DFT results

Q: What does r2SCAN+rVV10 give for InSiSe3 (space group No. 12) (remark: has imaginary modes)?
A: The most imaginary phonon frequency is -19 cm-1, the highest phonon frequency is 462 cm-1 and the highest longitudinal phonon frequency at gamma is 462 cm-1.

Task: estimate the r2SCAN+rVV10 result for RbCdAuS2 (space group Pcca).
Answer: rms displacement along one axis at 0 K (Rb) 0.058 Å, rms displacement along one axis at 0 K (Cd) 0.050 Å, rms displacement along one axis at 0 K (Au) 0.044 Å and rms displacement along one axis at 0 K (S) 0.058 Å